DFT results

* CHC on Ru(0001) with 3.9 preadsorbed N atoms per nm², surface cell area 1.02 nm²: rev-vdW-DF2 (remark: the layer rearranges into a higher form than its reference, and a lower one may exist; the search may have missed a lower arrangement of the layer) minimum adsorbate–surface C–Ru distance 1.98 Å, C–C bond distance in the adsorbate 1.38 Å, C–H bond length in the adsorbate 1.09 Å
* CF₂/RuAl(110), clean surface, 1.00 intact molecules per nm²: vdW-DF2 (remark: at best metastable, as a reacted form is lower in r2SCAN+rVV10) shortest C-Ru bond length between adsorbate and surface 2.09 Å
* cyclo[C(CCH2)CCHCHCH] adsorbed on Ru/Si-terminated CsCl-type RuSi(110): rev-vdW-DF2 minimum adsorbate–surface C–Ru distance 2.21 Å, minimum adsorbate–surface C–Si distance 1.85 Å, longest intra-adsorbate C-C bond length 1.47 Å